Computed values

r2SCAN gives the magnesium gallium telluride MgGa₂Te₄ [P4̄2m] a lowest optical phonon at the zone centre (negative if imaginary) of 57.94 cm⁻¹.